DFT results

Crystal & System & Theory & Remark & Classical electron-capture energy barrier from the crossing of the configuration-coordinate curves, initial charge +1 [eV] & Marcus electron-capture barrier, q = +1 [eV] \\
\hline
monoclinic HfO2 & O vacancy defect adjacent to a substitutional Zr impurity at the Hf site, O site, CN = 3 (Hf), d_avg = 2.08 Å, M = 1 μB (q = +1), 0 μB (q = 0), metastable at q = 0 & r2SCAN meta-GGA & such barriers missed their lab check, and real ones can be far lower & 0.04 & 0.02 \\